{"formula": "MgZr3", "sg": "P4/mmm", "xc": "rSCAN", "D(E) averaged from about 0.4 eV below to about 0.4 eV above E_F [states/eV per atom]": 0.935}
{"formula": "Al1 Ga3 N2 P2", "sg": "R3m", "case": "(11-20) slab, thickness t = 5.3 Å", "xc": "r2SCAN meta-GGA", "surface energy per unit area [J m-2]": 0.82}
{"formula": "F6 Li1 Na1 Te1", "sg": "P312", "xc": "WC", "electron effective mass m* [m₀]": 1.88}
{"formula": "Mg4 Zn5 Zr1", "sg": "P4/mmm", "case": "(110) slab, thickness t = 9.1 Å", "xc": "GGA-PBEsol", "D(E) averaged from about 0.2 eV below to about 0.2 eV above E_F [states/eV per atom]": 0.458}
{"formula": "Cr4 Fe1 Nb5", "sg": "P4/mmm", "xc": "PET-OMat-S (machine-learned potential)", "lowest zone-center optical phonon frequency (negative if imaginary) [cm^-1]": 43.34}
{"formula": "Al2 In1 N5 Sc2", "sg": "Imm2", "case": "(010) slab, thickness t = 6.6 Å", "xc": "HSE12", "ionization potential (IP) [eV]": 4.83}
{"formula": "Fe2 Ni3 Pt3", "sg": "Pmmm", "case": "neutral Pt-on-Fe antisite, pure-element reservoirs, 32-atom supercell", "xc": "GGA-PBEsol", "defect formation enthalpy ΔH_f [eV]": 0.41}
{"formula": "Co1 Hf3", "sg": "Cmcm", "case": "neutral Hf monovacancy (14-fold site), 24-site supercell", "xc": "r2SCAN meta-GGA", "D(E) averaged from about 0.4 eV below to about 0.4 eV above E_F [states/eV per atom]": 1.080}
{"formula": "Ga2 N1 Y4", "sg": "I4/mmm", "case": "(001) slab, thickness t = 7.4 Å", "xc": "PET-OMat-S (machine-learned potential)", "surface energy per unit area [J m-2]": 0.56}
{"formula": "double perovskite Ca2FeOsO6", "xc": "r2SCAN meta-GGA", "average volume per atom [Å³ per atom]": 11.5}
{"formula": "Au1 Cu1 O2", "sg": "I4_122", "case": "Au-site Sn, 1 of 8 replaced", "xc": "GGA-PBEsol", "D(E) averaged from about 0.4 eV below to about 0.4 eV above E_F [states/eV per atom]": 0.466}
{"formula": "PdPt3Te8", "sg": "R-3", "xc": "GGA-PBEsol", "remark": "doubtful: differences from other cells or methods may come from unequal k-meshes, smearings or other settings", "G_VRH [GPa]": 32.93, "VRH Young's modulus [GPa]": 89.31, "C11 [GPa]": 145.7, "C12 [GPa]": 82.99, "C13 [GPa]": 80.74, "C33 [GPa]": 149.3}
{"formula": "Ag3 In1 La2 Zn4", "sg": "P-4m2", "xc": "GGA-PBEsol", "D(E) averaged from about 0.4 eV below to about 0.4 eV above E_F [states/eV per atom]": 0.686}
{"formula": "Br1 F1 Sn1", "sg": "P2_1/m", "case": "2D sheet, number of layers: 3", "xc": "r²SCAN+rVV10", "cleavage energy E_cl [J m-2]": 0.39}
{"formula": "PbAl2TiO6", "sg": "C2/c", "case": "neutral Ti vacancy, 40-atom cell", "xc": "DFT-LDA", "computed maximum gap around the Fermi energy [eV]": 1.737, "computed electronic gap between occupied and empty levels [eV]": 0.441}
{"formula": "TaNb4Mn5", "sg": "P4/mmm", "case": "(101) surface, 8.9 Å film", "xc": "N12", "E_vac − E_F [eV]": 3.49}
{"formula": "O7 Si2 V2", "sg": "Fd-3m", "case": "O-site Cl (next to 2 Si), 1 of 28 replaced", "xc": "r2SCAN meta-GGA", "substitution energy E_sub [eV]": 5.72}
{"formula": "Ca1 In2 La1 Pt4", "sg": "P-6m2", "xc": "r2SCAN meta-GGA", "average volume per atom [Å³ per atom]": 21.2}
{"formula": "Cd1 Pb2 Se1 Te2", "sg": "P3m1", "case": "(11-20) slab, thickness t = 10.9 Å", "xc": "WC", "remark": "doubtful: it includes the strain energy of another functional's geometry", "surface energy per unit area [J m-2]": 0.37}
{"formula": "Cd1 S2 Te2 Zn3", "sg": "P3m1", "case": "(11-20) slab, thickness t = 6.2 Å", "xc": "HSE06 hybrid DFT", "EA [eV]": 3.36}
{"formula": "Cs2 Pd1 Te2", "sg": "Pbam", "case": "Pd-site Ga, 1 of 8 replaced", "xc": "HSE06 hybrid DFT", "computed maximum gap around the Fermi energy [eV]": 1.579, "computed electronic gap between occupied and empty levels [eV]": 0.000}
{"formula": "Ir1 Nb2 Ta2", "sg": "Fmmm", "xc": "PBEsol+DMFT", "largest screened d-shell local moment in the paramagnetic phase [μ_B]": 0.016, "highest instantaneous on-site magnetic moment of the d electrons [μ_B]": 1.718, "quasiparticle mass enhancement 1/Z": 1.041}
{"formula": "F4 Ge1 Si3 Sr4", "sg": "Pm", "xc": "DFT-LDA", "remark": "doubtful: it includes the strain energy of another functional's geometry", "alloy formation enthalpy from the R-3m parent compounds SrGeF and SrSiF [meV/atom]": 1.658}
{"formula": "Ga1 Pt1 V6", "sg": "Pm-3", "case": "neutral Ga monovacancy, 32-site supercell", "xc": "GGA-PBEsol", "D(E) averaged from about 0.4 eV below to about 0.4 eV above E_F [states/eV per atom]": 1.261}